Computed values

Mg2Be8Se7S3 (space group P-4m2) was studied in r2SCAN+rVV10, where its ρ equals 3.60 g/cm3, its energy above the convex hull of competing phases equals 50 meV/atom and its cohesive energy per atom equals 4.23 eV per atom. Experiment gives NaSbO3 (brizziite, R-3) a density of 4.82 g/cm³ (specific gravity). Within r2SCAN meta-GGA, NaSbO3 (space group Cmcm, no. 63) is found to have a ρ of 5.44 g/cm3, an energy above the convex hull of competing phases of 52 meV/atom and a cohesive energy per atom of 4.17 eV per atom. Within r2SCAN meta-GGA, TiPd5Au2 (space group P4/mmm, no. 123) is found to have a ρ of 13.05 g/cm3, an energy above the convex hull of competing phases of 1 meV/atom, a cohesive energy per atom of 4.41 eV per atom and a density of states at the Fermi energy of 0.56 per eV per atom. Within r2SCAN+U, CaCrP2O7 (space group P-1, no. 2) is found to have a ρ of 3.37 g/cm3 and an energy above the convex hull of competing phases of 15 meV/atom. Within rev-vdW-DF2, Y3C12As2 (space group P-3m1) is found to have a ρ of 4.24 g/cm3, an energy above the convex hull of competing phases of 20 meV/atom and a density of states at the Fermi energy of 0.18 per eV per atom. In experiments on AlH2SBr3 (P-3m1), the density is 2.81 g/cm³ (X-ray density). AlH2SBr3 (space group P21) was studied in r2SCAN+rVV10, where its ρ equals 3.01 g/cm3 and its cohesive energy per atom equals 3.10 eV per atom. RbScO2 (space group P63/mmc, no. 194) was studied in r2SCAN+rVV10, where its ρ equals 4.67 g/cm3, its energy above the convex hull of competing phases equals -48 meV/atom and its cohesive energy per atom equals 5.69 eV per atom. Within r2SCAN meta-GGA, TiVTc2 (space group P4/mmm) is found to have a ρ of 8.63 g/cm3, an energy above the convex hull of competing phases of 9 meV/atom, a cohesive energy per atom of 5.97 eV per atom and a density of states at the Fermi energy of 0.70 per eV per atom.